Calculations on K2CdPbO4 in P2/m with BLYP (remark: doubtful: it includes the strain energy of another functional's geometry) yield an energy of formation of -1.22 eV per atom. With PBEsol, we obtain for a (100)-oriented HfZrAs2S2 surface in Imm2 (slab thickness = 5.3 Å) (remark: doubtful) a density of states within about 0.2 eV of the Fermi level of 0.331 states/eV per atom. Calculations on SnTe2 in P-3m1 with PBEsol yield a lattice constant a of 4.275 Å and a lattice constant c of 5.712 Å. With MACE-MPA-0+D3(BJ) (machine-learned potential), we obtain for MgPt3O8 in R-3m an elastic constant C44 of 26.03 GPa and a Poisson's ratio (Hill average) of 0.272. With HSE06, we obtain for the (11-20) surface of SrRh2O6 in P-31m (5.2 Å film) (remark: doubtful: this k-mesh is coarse for a metal) an ionization potential of 6.69 eV. With PBEsol, we obtain for a neutral O vacancy in Ti3ZnO in Cmcm (30-atom cell, from the pure elements) a defect formation energy of 6.30 eV. Calculations on Li2UBr6 in P-31c with LDA+U (remark: not the ground state) yield a hole mass (harmonic mean over directions) of 1.046 m_e and a largest spin moment on one atom of 1.937 μB. With HSE06, we obtain for a (010)-oriented Zr2CoS4 surface in Cm (slab thickness = 3.6 Å) a theoretical band gap of 1.40 eV. Calculations on a (001) film of Pd2Te (about 12 Å thick) with r2SCAN yield a density of states within about 0.2 eV of the Fermi level of 0.537 states/eV per atom. With PET-OMat-S+D3(BJ) (machine-learned potential), we obtain for La_Lu (7-fold site) in Lu3TaO7 in C2221 (1-in-12 replacement) a substitution energy of 0.72 eV. With LDA, we obtain for a (100)-oriented PtGeS surface in Pca21 (slab thickness = 5.9 Å) (remark: doubtful: it includes the strain energy of another functional's geometry) a surface energy of 0.90 J/m². Calculations on SrMnF6 in R-3m with PBEsol yield a net moment of 0.38 μB per atom. Calculations on the (110) surface of HfTa5Mo4 in P4/mmm (9.1 Å film) with MS-PBEl (remark: doubtful: it includes the strain energy of another functional's geometry) yield a surface energy of 2.52 J/m². With PBEsol, we obtain for W_Mo in MoRu5 in Amm2 (1-in-6 replacement) a density of states within about 0.4 eV of the Fermi level of 0.855 states/eV per atom. Calculations on a (11-20)-oriented TiPd4Al3 surface in R-3m (slab thickness = 8.7 Å) with r2SCAN+SOC (remark: doubtful: it includes the strain energy of another functional's geometry) yield a surface energy of 1.42 J/m². Calculations on a (110)-oriented PtNiCu3 surface in Imm2 (slab thickness = 6.3 Å) with PBEsol yield a density of states within about 0.2 eV of the Fermi level of 0.925 states/eV per atom.